Computed values

Au1 Nb2 Ta3 [Cmmm] was studied in GGA-PBEsol, where its formation energy equals -0.07 eV per atom.
A (100) slab of Au1 Co1 Hf2 [P2_1/m] (10.0 Å thin film) was studied in GGA-PBEsol, where its density of states within about 0.2 eV of the Fermi level equals 0.906 states/eV per atom.
Within PBEsol+D3(BJ), a (10-10) slab of lithium chloride (LiCl) [P6_3/mmc] (12.3 Å thin film) is found to have an electron affinity of 1.92 eV.
The point defect Cl_{S} in ordered Ti2CS0.5Se0.5 [P-6m2] (1 out of 4) was studied in HSE03, where its density of states within about 0.4 eV of the Fermi level equals 0.293 states/eV per atom.
Mo substituting for Nb (next to 2 C and 4 N) in TiNb3C2N2 [I4/mmm] (1 in 12) was studied in r²SCAN, where its lattice constant a equals 4.407 Å, its lattice constant c equals 8.790 Å, its mean distance from the doped site to its 6 nearest neighbours equals 2.225 Å and its change in volume per atom equals -0.414 %.
Within r²SCAN, Hg substituting for Al in Ga2AlAsSe3 [Cm] (1 in 6) is found to have a substitution energy of 2.16 eV.
The neutral point defect V_{Nb} in Bi1 Cs1 Nb2 O7 [Pmc2_1] (44-atom simulation cell) was studied in r²SCAN, where its mean outward shift of the defect site's first shell of neighbours equals -0.142 Å and its largest shift of a host atom equals 1.077 Å.
Within r²SCAN, the point defect Pb_{Ga} (site 1 of 2) in Al1 Ga2 In3 N6 [R3] (1 out of 4) is found to have a substitution energy of 2.77 eV.
The neutral point defect In_{As} (site 1 of 3) in ordered InP0.5As0.375Sb0.125 [P3m1] (48-atom supercell, elemental reference states) was studied in DFT-LDA (remark: doubtful: it includes the strain energy of another functional's geometry), where its formation energy equals 1.78 eV.
A (001) slab of Al1 Ni4 [I4/m] (5.3 Å thin film) was studied in r²SCAN, where its computed band gap equals 0.00 eV.
The point defect Ge_{Sn} in Cs1 K1 Sn1 Zn1 [P2_1/m] (1 out of 8) was studied in HISS+SOC, where its computed widest gap near the Fermi level equals 0.562 eV and its computed gap between filled and empty levels equals 0.562 eV.
Within B1WC, ordered In0.375Ga0.625Se0.75S0.25 [P3m1] is found to have a computed widest gap near the Fermi level of 1.292 eV and a computed gap between filled and empty levels of 1.292 eV.
Within r²SCAN, F6 Fe1 Nb1 [Fm-3m] is found to have a largest spin moment on one atom of 3.696 μB.
A (110) slab of neodymium chromate(V) (NdCrO4) [I4_1/amd] (5.1 Å thin film) was studied in HSE12s, where its magnetic moment equals 0.67 μB per atom.
Co substituting for Ag in AgNiTe2 [R-3m] (1 in 7) was studied in r²SCAN+rVV10, where its density of states within about 0.4 eV of the Fermi level equals 0.523 states/eV per atom.
Within r²SCAN, the neutral point defect Zr_{Hf} (next to 5 Hf, 4 Pd and 4 Zr) in ordered Hf1.5Zr0.5Pd [P4mm] (24-atom supercell, elemental reference states) is found to have a formation energy of 0.06 eV.
Within v2-sregTM, O4 Sc2 Y1 [Cmcm] is found to have a density of states within about 0.4 eV of the Fermi level of 0.240 states/eV per atom.
The point defect Zn_{Sn} in C15b Laves phase MgCu4Sn (1 out of 4) was studied in r²SCAN, where its density of states within about 0.4 eV of the Fermi level equals 0.321 states/eV per atom.
A (11-20) slab of Au2 Mg1 Sc1 [P6_3/mmc] (11.3 Å thin film) was studied in r²SCAN, where its work function equals 3.96 eV.
A (010) thin film of Ga2 Pt1 Y2 (~8 Å thick, indexed on the ordered crystal's axes, outermost Ga replaced by Al) was studied in HISS (remark: doubtful: this k-mesh is coarse for a metal), where its work function equals 3.90 eV.
Within GGA-PBEsol, the (010) surface of Mn2Al3Si2 [Cm] (4.5 Å film) (remark: doubtful) is found to have a magnetic moment of 0.45 μB per atom.
A (10-11) slab of dititanium nitride (Ti2N) [P-31m] (12.9 Å thin film) was studied in DFT-LDA, where its density of states within about 0.2 eV of the Fermi level equals 0.950 states/eV per atom.
F2 Nb1 S2 [P-1] was studied in HSE06+D3, where its lattice constant a equals 5.332 Å, its lattice constant b equals 5.827 Å, its lattice constant c equals 6.808 Å, its density equals 3.841 g/cm³, its mean distance to the nearest neighbour equals 2.065 Å and its mean spacing of the layers equals 6.099 Å.
Within r²SCAN, O5 Sr1 Ti1 V1 [C2/c] is found to have a lattice constant a of 6.719 Å, a lattice constant b of 9.227 Å and a lattice constant c of 7.216 Å.
Within GGA-PBEsol, the point defect Se_{O} in infinite-layer CaCuO2 (1 out of 16) is found to have a density of states within about 0.4 eV of the Fermi level of 0.222 states/eV per atom.
A (010) slab of Ge4 Ru2 Y3 [C2/m] (6.4 Å thin film) was studied in N12, where its work function equals 3.56 eV.
Within MACE-MPA-0 (machine-learned potential), the neutral point defect V_{Al} in Al2 Cu2 Fe1 Hf2 Pd1 [Pmm2] (32-atom supercell, elemental reference states) is found to have a formation energy of 2.87 eV.
As1 Cd1 Ge1 P1 [Cc] was studied in GGA-PBEsol, where its bulk modulus equals 67 GPa.
I substituting for Te in Y8GeTe3Se3 [R-3m] (1 in 6) was studied in DFT-LDA (remark: doubtful: it includes the strain energy of another functional's geometry), where its substitution energy equals 0.65 eV.
Within r²SCAN, the neutral point defect V_{Pd} (next to 10 Ag and 2 Pd) in Ag5 Pd3 [Cmmm] (32-atom simulation cell) is found to have a density of states within about 0.4 eV of the Fermi level of 0.334 states/eV per atom.
The (010) surface of Ga4BNP4 [Cm] (5.4 Å film) was studied in r²SCAN+D3(BJ)-ATM, where its ionization energy equals 5.59 eV.
Within MS-PBEl, the point defect Zr_{Mo} (6-fold site) in pentamolybdenum trisilicide (Mo5Si3) [C2/c] (1 out of 20) (remark: doubtful: it includes the strain energy of another functional's geometry) is found to have a substitution energy of 0.14 eV.